r²SCAN predicts that K5AuAs2 (space group R-3m) has a shear modulus (Hill average) of 8.30 GPa, a Young's modulus (Hill average) of 22.00 GPa, an elastic constant C11 of 37.59 GPa, an elastic constant C12 of 18.19 GPa and an elastic constant C13 of 6.13 GPa.

rev-vdW-DF2 predicts that rhombohedral BaIn2O4 (space group R-3m, #166) (at the lattice parameters of BaBi2O4) has a shear modulus (Hill average) of 24.04 GPa, a Young's modulus (Hill average) of 57.96 GPa, an elastic constant C11 of 48.78 GPa, an elastic constant C12 of 10.24 GPa and an elastic constant C13 of 22.17 GPa.

r²SCAN gives BeHgSiSe4 (space group I-4) (on the lattice of BeHgGeSe4) a shear modulus (Hill average) of 24.62 GPa, a Young's modulus (Hill average) of 61.47 GPa, an elastic constant C11 of 63.05 GPa, an elastic constant C12 of 25.56 GPa and an elastic constant C13 of 32.15 GPa.

MACE-MPA-0 (machine-learned potential) predicts that trigonal CoH6K2Zn (space group P-3m1, #164) has a shear modulus (Hill average) of 18.41 GPa, a Young's modulus (Hill average) of 45.24 GPa, an elastic constant C11 of 40.79 GPa, an elastic constant C12 of 11.42 GPa, an elastic constant C13 of 0.04 GPa and an elastic constant C33 of 189.3 GPa.

MACE-MPA-0 (machine-learned potential) gives CeRuBiO (space group P4/nmm) a shear modulus (Hill average) of 46.46 GPa, a Young's modulus (Hill average) of 120.7 GPa, an elastic constant C11 of 156.0 GPa, an elastic constant C12 of 86.73 GPa, an elastic constant C13 of 78.71 GPa and an elastic constant C33 of 114.8 GPa.

PBEsol predicts that Hg4Zn2S3Te3 (space group P3m1) has a shear modulus (Hill average) of 17.05 GPa, a Young's modulus (Hill average) of 46.14 GPa, an elastic constant C11 of 79.55 GPa, an elastic constant C12 of 38.71 GPa, an elastic constant C13 of 35.67 GPa and an elastic constant C33 of 91.69 GPa.

MACE-MPA-0 (machine-learned potential) predicts that orthorhombic B2Co3In2 (space group Cmmm, #65) has a shear modulus (Hill average) of 60.36 GPa, a Young's modulus (Hill average) of 159.5 GPa, a Poisson's ratio (Hill average) of 0.321, a longitudinal speed of sound in a polycrystal of 5.161 km/s, a transverse speed of sound in a polycrystal of 2.650 km/s and an elastic Debye temperature of 388.0 K.

EAM (force field) gives monoclinic AlAuCu2 (space group P2_1/m, #11) a shear modulus (Hill average) of 28.72 GPa, a Young's modulus (Hill average) of 79.56 GPa, an energy relative to the P4/mmm structure of 11.76 meV/atom, a Poisson's ratio (Hill average) of 0.385, a longitudinal speed of sound in a polycrystal of 3.923 km/s and a transverse speed of sound in a polycrystal of 1.697 km/s.

r²SCAN predicts that tetragonal Au4LaPb3 (space group P4/mmm, #123) has a shear modulus (Hill average) of 13.54 GPa, a Young's modulus (Hill average) of 37.93 GPa, an elastic constant C11 of 128.8 GPa, an elastic constant C12 of 44.89 GPa, an elastic constant C13 of 34.09 GPa and an elastic constant C33 of 95.00 GPa.

MACE-MPA-0 (machine-learned potential) predicts that Ba4Zn2Al (space group R-3m) has a shear modulus (Hill average) of 11.11 GPa, a Young's modulus (Hill average) of 27.95 GPa, an elastic constant C11 of 37.10 GPa, an elastic constant C12 of 16.28 GPa, an elastic constant C13 of 10.00 GPa and an elastic constant C33 of 29.07 GPa.

SevenNet-0 (machine-learned potential) predicts that ZrTa2Al4 (space group I4/mmm) has a shear modulus (Hill average) of 21.96 GPa, a Young's modulus (Hill average) of 62.36 GPa, an elastic constant C11 of 181.3 GPa, an elastic constant C12 of 126.0 GPa, an elastic constant C13 of 101.5 GPa and an elastic constant C33 of 157.9 GPa.

EAM (force field) gives PtCo2Ni9 (space group P4/mmm) (at 4 GPa) a shear modulus (Hill average) of 80.93 GPa, a Young's modulus (Hill average) of 214.8 GPa, an elastic constant C11 of 268.1 GPa, an elastic constant C12 of 178.5 GPa, an elastic constant C13 of 178.0 GPa and an elastic constant C33 of 258.9 GPa.